Simulation summary

| formula | symmetry | system | functional | remark | CBM effective mass [m₀] |
|---|---|---|---|---|---|
| rhombohedral NbAu3S3Se | R3m | - | DFT-LDA | - | 0.21 |
| rhombohedral TiMn2NiO6 | R3 | - | HSE06 hybrid DFT | doubtful | 3.46 |
| NaNCO | R3m | - | vdW-DF-cx | - | 0.62 |
| orthorhombic VSr3N3 | Cmcm | - | r2SCAN meta-GGA | - | 0.97 |
| Ba4CaTe5 | R-3m | - | r2SCAN meta-GGA | - | 0.38 |
| rhombohedral SnZrHfS6 | R-3 | - | rev-vdW-DF2 | - | 0.53 |
| PbB2S4 | I422 | on the lattice of PbB2Se4 | GGA-PBEsol | - | 0.46 |
| monoclinic ordered In0.2Ga0.2Al0.6Sb | Cm | (001)-plane biaxial strain: +0.8% | GGA-PBEsol | - | 0.05 |
| rhombohedral NaBiTi2O6 (sodium bismuth titanate) | R3 | +2.4% equibiaxial strain in (0001), other strain components zero | r2SCAN meta-GGA | doubtful | 1.19 |
| monoclinic NbTlOBr4 | C2 | (010)-plane biaxial strain: +0.8% | DFT-LDA | - | 0.76 |
| monoclinic Sn2MgBr6 | C2/m | - | HLE17 | - | 0.68 |
| orthorhombic CaSr2NP | Imma | - | BLYP+D3 | - | 0.22 |